Crystal  Symmetry  Case  measured  Method  Calculated E_g [eV]
AlGaIn2N4  No. 156  -  -  DFT (LDA)  0.5
Mg2Zn4SeTe5  P3m1  on the lattice of Cd2Zn4SeTe5  -  hybrid DFT (HSE06)  1.7
Zn2SSe  No. 122  -  -  evGW0@PBEsol  2.9
MoZr5Si4  No. 83  -  -  DFT (r2SCAN)  0.0
Cu5Ti  No. 216  -  -  DFT (r2SCAN)  0.0
MgIn2Se4  Fd-3m  -  -  hybrid DFT (HSE06)  1.8
WV2Si6  No. 21  -  -  r2SCAN-L  0.0
ZrS2  No. 166  -  ZrS2 (phase not stated): band gap = 1.7 eV (bulk)  HSE06+D3(BJ)  1.4